Simulation summary

| crystal | symmetry | functional | 11 component of the elastic stiffness tensor in Voigt notation [GPa] | 12 component of the elastic stiffness tensor in Voigt notation [GPa] | 13 component of the elastic stiffness tensor in Voigt notation [GPa] | 22 component of the elastic stiffness tensor in Voigt notation [GPa] | 23 component of the elastic stiffness tensor in Voigt notation [GPa] | 33 component of the elastic stiffness tensor in Voigt notation [GPa] |
|---|---|---|---|---|---|---|---|---|
| Fe7Ba2O18 | P-1, No. 2 | r2SCAN+U | 202 | 92.1 | 75.4 | 210 | 91.3 | 189 |